Task: estimate the r²SCAN result for Ag<sub>2</sub>PdTe (Cmcm).
Answer: V/N 20.7 A^3/atom

Task: estimate the vdW-DF-cx result for Pd3CoPtNi7 (Pmm2).
Answer: near-Fermi-level density of states (DOS, window half-width ≈ 0.4 eV) 1.457 states/eV per atom, spin polarisation in the vicinity of the Fermi level -64.82 % and largest single-site spin moment (m<sub>max</sub>) 1.846 μ_B